a C dangling bond (backed by three Si, a C adatom on the hollow site) near the interface of SiO2 on the polar faces of 4H-SiC (model 3), 0.5 Å into the amorphous SiO2 from interface 1, the Si face, (0001), of 4H-SiC against SiO2, total charge 0, reaction: C• + H2 → C-H + H
functional: r2SCAN+rVV10
remark: one path at one site in one model; the same calculation in HSE06 missed its lab check
energy of the transition state relative to the neutral dangling bond alone and H2 in the gas: 0.34 eV
reaction energy from separated reactants to separated products: -0.04 eV